gaseous Co(CH3O)(EtCp) / ωB97X-D3(BJ) / molecular dipole moment 1.47 D
gaseous Ga(CH2tBu)Cl2, name: dichloro(neopentyl)gallium / G0W0@ωB97X-D3(BJ)//ωB97X-D3(BJ) (remark: not checked against measurements) / binding energy of occupied level 2 counted down from the HOMO, degenerate levels counted once 11.4 eV / binding energy of occupied level 3 counted down from the HOMO, degenerate levels counted once 11.6 eV / binding energy of occupied level 4 counted down from the HOMO, degenerate levels counted once 12.0 eV / binding energy of occupied level 5 counted down from the HOMO, degenerate levels counted once 12.0 eV / binding energy of occupied level 6 counted down from the HOMO, degenerate levels counted once 12.2 eV / binding energy of occupied level 7 counted down from the HOMO, degenerate levels counted once 12.5 eV
amorphous In-Ga-Zn oxide (In:Ga:Zn = 10:1:1), Zn atom (neighbours O at 1.96, 2.04, 2.08, 2.22 and 2.26 Å; nearest metal In at 2.99 Å; 1.74 Å from the defect) at an O vacancy (charge +2; the missing O was bonded to 2 In and 1 Zn; nearest metals Zn at 1.7 Å, In at 2.5 Å, In at 2.6 Å, In at 3.4 Å and In at 3.5 Å) / DFT-r2SCAN (remark: not checked against measurements; a learned potential made the glass; without the cell's charged background, about 0.2 eV higher per unit of positive charge; with the core hole its sign may differ) / initial-state Zn 1s core-level binding energy shift relative to the Zn average in the defect-free film 0.65 eV / initial-state zinc 1s core-electron binding energy minus that of the same atom without the defect 1.01 eV
an O vacancy near the interface of Al2O3/SiO2 on Si(001), 2.2 Å into the amorphous SiO2 from interface 3, the second interface of SiO2 with Al2O3, at a site bonded to 1 Al + 1 Si / DFT-HSE06 (remark: one site in one model; a metastable level; this method missed its lab check; includes rebonding) / total mass-weighted displacement, +2/+1 13.8 amu^½ Å
H_i near the SiO2/Si(001) interface in model 2, 1.3 Å into the Si from interface 1, bonded to 2 Si at charge +1, bonded to 1 Si at charge -1 / DFT-HSE06 (remark: one site in one model; this method missed its lab check; includes rebonding) / optical (vertical) transition level ε_opt(+1→0) above the valence band edge of Si 0.97 eV / reorganization energy in the final charge state, q = +1 → 0 0.42 eV / optical (vertical) transition level ε_opt(0→+1) above the valence band edge of Si -0.07 eV / reorganization energy in the final charge state, q = 0 → +1 0.63 eV / total mass-weighted displacement, +1/0 2.9 amu^½ Å
ZrC (Fm-3m), Ir migration by the vacancy mechanism, on C's site, paired with a vacancy of C, rich limits set by the pure elements or spontaneous vacancies, ignoring other compounds / optB86b-vdW on r2SCAN geometries (remark: the same calculation in r2SCAN missed its lab check; diffusion in real samples may be far faster) / activation energy for diffusion including vacancy formation in the zirconium-rich limit 2.35 eV / activation energy for diffusion including vacancy formation in the carbon-rich limit 3.54 eV
Ge3≡Ge• dangling bond near the GeO2/Ge(001) interface, 0.9 Å into the Ge from interface 1, total charge 0, reaction: Ge-H + HCl → Ge-Cl + H2 / RPBE (remark: one path at one site in one model; not checked against measurements) / ΔEIS relative to a lone neutral passivated DB and HCl gas 1.06 eV / transition-state energy ETS referenced to the isolated neutral passivated dangling bond and HCl(g) 2.63 eV / E_final − [E(isolated neutral passivated site) + E(HCl, gas)] 1.63 eV / total-energy change from separated reactants to separated products 0.57 eV
diamond-cubic germanium, Si–S complex (SiGe–SGe), at the measured lattice, charge +1, spin 1/2, about Cs symmetry, nucleus: Ge with 4 Ge at 2.44 to 2.45 Å, 3.92 Å from the atom with the most spin, mean of 2 alike / DD-PBE0 on HSE06 geometries / net unpaired spin inside the atomic Voronoi polyhedron 0.029 electrons
zinc-blende gallium monophosphide (F-43m, No. 216), substitutional Hf impurity at the Ga site (HfGa), charge -1, spin 1, about C3v symmetry, nucleus: Ga with 4 P at 2.34 to 2.37 Å, 3.88 Å from the atom with the most spin, mean of 3 alike / DFT-HSE06 / net unpaired spin inside the atomic Voronoi polyhedron 0.022 electrons / l = 0 projected spin population in the atom's PAW sphere 0.014 electrons / p-projected spin magnetization within the atom's PAW sphere 0.008 electrons / atomic d spin population ρd (PAW sphere) 0.001 electrons
gaseous SOF3, name: trifluorooxosulfur / binary-encounter-Bethe (BEB) theory on G0W0 levels//ωB97X-D3(BJ) (remark: this method missed its lab check) / maximum of the total ionization cross section σ_ion(E) for electron collisions 7.49 Å²
amorphous Ga-Zn oxide (Ga:Zn = 1:1), Zn atom (bonded to 5 O; 3.67 Å from the defect) at an O vacancy with one H 2.8 Å away (charge -1; as H on metal; the missing O was bonded to 2 Ga and 1 Zn; the metals nearest to the vacant site are Ga at 1.5 Å, Zn at 1.9 Å, Ga at 2.1 Å, Zn at 3.3 Å and Ga at 3.4 Å) / HSE06 on r2SCAN geometries (remark: such values missed their lab check; a learned potential made the glass; metals trap two of the electrons) / C_Q(⁶⁷Zn) 35.3 MHz
amorphous mixed oxide of indium, gallium and zinc in the atomic proportions 2:1:3, Ga atom (bonded to 4 O; 3.62 Å from the defect) at interstitial H (charge +1; as a hydroxyl; nearest metals In at 2.5 Å, In at 2.7 Å, In at 2.8 Å, Zn at 2.9 Å and Zn at 3.1 Å) / HSE06 on r2SCAN geometries (remark: such values missed their lab check; a learned potential made the glass) / ⁷¹Ga QCC (C_Q) 12.9 MHz
orthorhombic (Pca2_1) ZrO2(001) ferroelectric capacitor with W(110) electrodes at zero bias, 8 cation monolayers, bcc W strained onto the film, atomically abrupt single-domain film, P referred to the centrosymmetric cubic fluorite structure, at the upper interface 1/2 O removed and 1/2 N added per outermost cation, P pointing to the upper interface / RPBE on r2SCAN+rVV10 geometries (remark: not checked against measurements) / Ez in the film (+z along the out-of-plane polarization) -0.9 MV/cm
bare α-quartz SiO2(0001), closed by siloxane bridges, one impact of a neutral 25 eV H atom, incident along the normal, aimed at a point 0.1 Å from the highest Si atom, on a line that passes 1.57 Å from O at the top and 1.51 Å from O 0.1 Å below the top, slab at 0 K / r2SCAN molecular dynamics (remark: not checked against measurements; the pseudopotentials make the closest collision's repulsion too low; one trajectory, not a mean) / number of target bonds broken and not re-formed 0.00
clean (111) surface of iridium, band of the antisymmetric C-H stretch of CH2 bonded to two C (2 modes per cell) at the reacting site after the step Ru(EtCp)2 → C14H17Ru* + H* (Ru(EtCp)2 dissociates at a C-H bond of an ethyl's CH3), cell area 1.0 nm² / rev-vdW-DF2 (remark: such values missed their lab check in r2SCAN+rVV10; the product may have lower forms) / intensity-weighted band centre (harmonic) 2924 1/cm
a-La2O3, reaction La-O + NH3 → La-NH2 + H-O of one molecule with one La-O bond, averaged over 3 representative bonds / PBE0-D3(BJ) on r2SCAN+rVV10 geometries (remark: barely checked against measurements; a learned potential made the glass; probably about 0.2 eV too low, to judge by coupled cluster on molecules; the search is unsure in glasses with a metal; at some sites the attacked bond doesn't fully break; at some sites a higher saddle may lie on the way; at some sites it includes a lasting rearrangement of the glass) / ETS (vs. free gas + empty glass) 0.94 eV
niobium disilicide (NbSi2) (P6222, No. 180), (0001)-oriented surface, silicon atom 2.19 Å under the top atom of a C40-type slab, 19.7 Å thick, cut across an interlayer gap of 2.19 Å, niobium and silicon terminating both faces, geometry optimized in a (1×1) cell / DFT-r2SCAN (remark: r2SCAN probably overstates the clean faces' magnetism) / outward displacement from the ideal bulk position 0.03 Å / lateral displacement relative to the bulk-terminated position 0.02 Å / Bader charge -0.42 e / closest Si-Nb contact 2.551 Å
cleavage of the Cd–Te bond by HCl in water for the Cd(OH)(H2O)2-TeH cluster model of CdTe, 3 additional explicit water molecules, 1 M preassociated etchant, incoming ligand binds to the metal first / ωB97M-V/SMD//B3LYP-D4 (remark: this method missed its lab check; a structure keeps a stray imaginary mode; includes the metal's uptake of water; the metal may hold too few waters) / reactant-complex free energy at 25 °C, referenced to the free reactants -75.0 kJ mol⁻¹ / free energy of the Cd–Cl bond-forming transition state TS1 relative to the isolated reactants at 25 °C -68.3 kJ mol⁻¹ / free energy at 25 °C of the intermediate with the bond unbroken and a new non-aqua ligand on the metal centre, relative to the isolated reactants -90.4 kJ mol⁻¹ / ΔG of TS2 vs. separated reactants (Cd–Te cleavage, 25 °C) -33.4 kJ mol⁻¹ / ΔG of the product complex vs. separated reactants (25 °C) -49.2 kJ mol⁻¹
CH3OH on Cp-precovered Rh(211) (1.7 Cp/nm²), surface cell area 1.78 nm² / optB88-vdW//rev-vdW-DF2 (remark: the same calculation in rev-vdW-DF2 missed its lab check on clean surfaces; the search may have missed a lower arrangement of the layer) / surface binding energy of the adsorbate, Eb (negative if bound) -0.76 eV
(2×1)-reconstructed Si(100) surface with one NH2/H pair on every dimer and all NH2 on the same side of the row, etch step (*Si)2(*SiH)Si(NH2) + HF(g) + H2O(g) → (*Si)2SiF(NH2) + *SiH2 + H2O(g) (HF breaking the Si-Si dimer bond, with H2O as the proton's relay), 1.18 nm² surface cell / transition-state theory on RPBE//r2SCAN+rVV10 (remark: r2SCAN+rVV10 missed its lab check on barriers) / base-10 logarithm of the first-order rate constant in s⁻¹ for reaction of the adsorbed reactant at 25 °C -21.0 / base-10 logarithm of the first-order rate constant in s⁻¹ for reaction of the adsorbed reactant at 250 °C -6.4 / base-10 logarithm of the first-order rate constant in s⁻¹ for reaction of the adsorbed reactant at 600 °C 1.4
one Sc adatom on defective free-standing monolayer 1T-PtSe2 (one Pt vacancy) / rev-vdW-DF2 on r2SCAN+rVV10 geometries (remark: the same calculation in r2SCAN+rVV10 missed its lab check; may not be converged; the atom pulls one of the sheet's from its place) / ΔETS for atom permeation, referenced to the gas-phase atom -5.54 eV / energy of the penetration transition state referenced to the adatom on the pristine sheet -1.31 eV
4-layer GaS with AbbA BccB CaaC BccB stacking, anion positions in capital letters, lowest atomic plane first / HSE06 on r2SCAN+rVV10 geometries (remark: not checked against measurements) / change in average atomic-site electrostatic potential from layer 1 to layer 2 (numbered from the bottom up) 0.2 mV / change in average atomic-site electrostatic potential from layer 2 to layer 3 (numbered from the bottom up) -7.0 mV / change in average atomic-site electrostatic potential from layer 3 to layer 4 (numbered from the bottom up) -0.1 mV
clean Al(110) surface after addition of 6.7 F/nm², recoil ejection of AlF from the surface, AlF with 4 Al-F bonds to the surface given 8.25 eV of translational energy straight out along the normal, its Al starting 1.64 Å under the highest atom, single run in a 0.90 nm² cell at 0 K / r2SCAN molecular dynamics / force on the AlF group directed back towards the surface at 9.04 fs 5.37 eV/Å / force on the AlF group directed back towards the surface at 21.25 fs 6.37 eV/Å / force on the AlF group directed back towards the surface at 37.35 fs 2.73 eV/Å / force on the AlF group directed back towards the surface at 63.5 fs -0.01 eV/Å / force on the AlF group directed back towards the surface at 92.76 fs -0.01 eV/Å
bare TiN(100), Si atom (bonded to C and 3 Cl, and to N of the surface) of intact adsorbed SiMeCl3, coverage 0.86 per nm² / r2SCAN ΔSCF on r2SCAN+rVV10 geometries (remark: its lab check passed, but had no case like this; at best metastable, as a reacted form is lower) / Si 2p3/2 binding energy (referenced to the Fermi level, calibrated to one measured line) 102.44 eV
zinc-blende InP (F-43m), C on In's site, charge -1, C relaxed off the site, no free-carrier scattering, 1e20 defects/cm³, 300 K, relaxation-time approximation / r2SCAN + T-matrix and Boltzmann transport (remark: this method missed its lab check on dopants that give free carriers; the defect's scattering is probably a little low; rough, as its electronic state depends on the k-points) / phonon frequency at 50% cumulative lattice thermal conductivity 0.89 THz / phonon mean free path at 50% cumulative thermal conductivity 650 nm
amorphous mixed oxide of indium, gallium and zinc in the atomic proportions 1:1:2, O atom (bonded to 2 In and 1 Zn at 1.97 to 2.16 Å), pristine structure from quench run 8 / HSE06 on r2SCAN geometries (remark: such values missed their lab check; a learned potential made the glass) / ¹⁷O QCC (C_Q) 3.99 MHz
gaseous PbBr3, name: lead tribromide / binary-encounter-Bethe (BEB) theory on G0W0 levels//ωB97X-D3(BJ) (remark: not checked against measurements; too low, as an outer core shell is left out) / electron ionization (EI) cross-section peak energy 57 eV
the second intermediate in the aqueous cleavage of the Ge-N bond of GeF3-NHGe(OH)3 (a cluster model of the oxidised surface of a nitride of Ge) by HF2⁻, 3 further explicit waters, etchant at 1 mol/L, associative path; at this point: adduct / ωB97M-V/SMD//B3LYP-D4 / WBI of the Ge–N bond to the leaving group 0.80 / IAO charge on the central Ge atom 1.81 e / leaving-nitrogen IAO charge -1.10 e / new-bond Ge–O Wiberg index 0.71
Ru(0001) slab with H adatoms in threefold fcc sites at full monolayer coverage, C atom (in C8H22N2Si; bonded to 3 C and N; C-C 1.52 to 1.53 Å, C-N 1.54 Å) of reacted SiH2(NHtBu)2 (turned into C8H23N2Si (with H from the slab, on Ru)), adsorbed at an areal density of 0.63/nm² / RPBE ΔSCF on r2SCAN+rVV10 geometries (remark: its lab check passed, but had no case like this; other products may be lower; the hole is probably overscreened in this small cell; a charge-transfer final state, so the main line may lie higher) / C 1s binding energy (referenced to the Fermi level, calibrated to one measured line) 287.23 eV
single Ti interstitial in silicon-rich amorphous SiN:H with 13% H content, q = +3, midgap Fermi level, mean over the most stable site in each supercell / r2SCAN+rVV10 on r2SCAN geometries (remark: not checked against measurements; the glass is a bond-switching model; the guest binds to a flaw of the glass in some cells) / solution energy relative to bulk Ti 3.47 eV / solution energy relative to a free Ti atom -1.41 eV
ordered Mg0.75Cd0.25Te (P-43m, No. 215), substitutional Gd impurity at the Cd site (GdCd), alloy with an ordered atomic arrangement / DD-RSH-CAM / shortest Gd–Te bond length, q = 0 2.98 Å / off-centre displacement of the Gd atom at charge 0 0.47 Å / shortest Gd–Te bond length, q = -1 2.98 Å / off-centre displacement of the Gd atom at charge -1 0.48 Å
ruthenium monoaluminide (RuAl) (Pm-3m, No. 221), Mn_Al + O_i defect complex, CsCl-type, 108 sites, 3.38 Å separation, no host atom shared as a neighbour, O surrounded by 2 Al and 2 Ru / DFT-r2SCAN / local magnetic moment on Mn 3.13 μ_B / local magnetic moment on O 0.00 μ_B